Computed values

Task: estimate the DFT (r2SCAN) result for HgCd2O3 in R-3m (remark: elastically unstable).
Answer: single-crystal elastic constant C11 137 GPa, single-crystal elastic constant C12 76.2 GPa, single-crystal elastic constant C13 93.3 GPa, single-crystal elastic constant C33 262 GPa, single-crystal elastic constant C44 -1.4 GPa and single-crystal elastic constant C14 -2.2 GPa

Task: estimate the DFT (r2SCAN) result for orthorhombic lithium gallium fluoride (Li₃GaF₆) in #33.
Answer: Vzz(Ga) 1.90 ×10²¹ V/m², EFG asymmetry (Ga) 0.33, absolute value of the nuclear quadrupole coupling constant of gallium 7.85 MHz and highest Ga NQR frequency 3.99 MHz

Q: What does DFT (r2SCAN) give for monoclinic Cu-Zn-Ga compound Cu₄Zn₂Ga₃ in #12?
A: The interband contribution to ε2 at 0.5 eV is 99, the interband contribution to ε2 at 0.75 eV is 55, the interband contribution to ε2 at 1 eV is 31, the interband contribution to ε2 at 1.25 eV is 23, the interband contribution to ε2 at 1.5 eV is 19 and the interband contribution to ε2 at 2 eV is 18.

Task: estimate the DFT (r2SCAN) result for tetragonal Y-Zr-Pd compound Y₃ZrPd₁₂ in #123.
Answer: N_4d(EF) of Y in states/(eV·Y atom) 0.31, N_4d(EF) of Zr in states/(eV·Zr atom) 0.42 and N_4d(EF) of Pd in states/(eV·Pd atom) 0.078

Q: What does r²SCAN shifted to the HSE06 gap give for Rb3AlO3 in C2/m?
A: The index of refraction at 34° to the a-axis for a wavelength of 589 nm is 1.67, the index of refraction along b at a wavelength of 589 nm is 1.68 and the index of refraction at 589 nm for light polarized 48° from the c-axis is 1.69.

Task: estimate the r²SCAN+rVV10 result for tetragonal Sr₂Eu₂SbAsO in #107.
Answer: occupation n_5p per Sb atom 4.4, centre of gravity of the occupied Sb 5p states with respect to the Fermi energy -2.59 eV, occupation n_4s per As atom 1.6, centre of gravity of the occupied As 4s states with respect to the Fermi energy -10.66 eV, occupation n_4p per As atom 4.4 and centre of gravity of the occupied As 4p states with respect to the Fermi energy -2.60 eV

Q: What does DFT (r2SCAN) give for orthorhombic gadolinium osmium boride (GdOsB₂) in #62?
A: The incompressibility is 210 GPa.

Task: estimate the DFT (r2SCAN) result for monoclinic sodium manganese tantalum selenide (Na₂Mn₂TaSe₆) in #12.
Answer: net magnetization 0.00 μB per atom

Task: estimate the DFT (r2SCAN) result for tetragonal Ru-Ga-Al compound Ru₂GaAl in #123.
Answer: minimum ruthenium–aluminum bond distance d_min 2.59 angstrom and minimum ruthenium–gallium bond distance d_min 2.59 angstrom

Task: estimate the DFT (r2SCAN) result for KZn2(BO3)Cl2 in R32.
Answer: occupation n_3p per K atom 6.0, mean energy of the filled potassium 3p states measured from the valence band edge -11.67 eV, occupation n_3d per Zn atom 9.9, mean energy of the filled zinc 3d states measured from the valence band edge -4.14 eV, occupation n_2p per B atom 1.0 and mean energy of the filled boron 2p states measured from the valence band edge -4.45 eV

Task: estimate the r²SCAN+U result for triclinic Eu₂Co(SO₄)₂(TeO₃)₂ in #2.
Answer: normalized volume derivative of the magnetic moment, (V/M)(dM/dV) 0.04 and hydrostatic bulk modulus 41.6 GPa

Q: What does DFT (r2SCAN) give for orthorhombic Ba-In-Sn compound Ba₆In₂Sn in #71?
A: The occupation n_5p per Ba atom is 6.0, the mean energy of the filled barium 5p states measured from the valence band edge is -14.41 eV, the occupation n_5s per In atom is 1.6, the mean energy of the filled indium 5s states measured from the valence band edge is -4.88 eV, the occupation n_5p per In atom is 3.2 and the mean energy of the filled indium 5p states measured from the valence band edge is -0.80 eV.

Q: What does DFT (r2SCAN) give for Ru-99 Mossbauer data on monoclinic K₂RuCl₂F₄ in #12?
A: The Ru Mössbauer isomer shift with respect to ruthenium metal is -0.30 mm/s, the Ru Mössbauer quadrupole coupling constant e²qQ is 1.64 mm/s, the Vzz(Ru) is 21.2 ×10²¹ V/m² and the EFG asymmetry (Ru) is 0.34.

Task: estimate the r²SCAN+rVV10 result for Cs3PaSn2S6 in C2/m.
Answer: cell volume per atom 30.1 Å3/atom

Task: estimate the DFT (r2SCAN) result for rhombohedral palladium platinum silicide (Pd₆PtSi) in #148 (remark: metallic, and in good metals electrons carry most of the heat).
Answer: B/G ratio 5.19, longitudinal wave speed cL 4.28 km s⁻¹, vt 1.68 km s⁻¹, average sound velocity 1.90 km s⁻¹, Debye temp. 228 K and κph,min 0.69 W/(m·K)

Q: What does r²SCAN+rVV10 give for rhombohedral MgAsSe₃ in #148?
A: The occupation n_4s per As atom is 1.5, the mean energy of the filled arsenic 4s states measured from the valence band edge is -12.08 eV, the occupation n_4p per As atom is 2.9, the occupation n_4p per Se atom is 4.6 and the mean energy of the filled selenium 4p states measured from the valence band edge is -1.93 eV.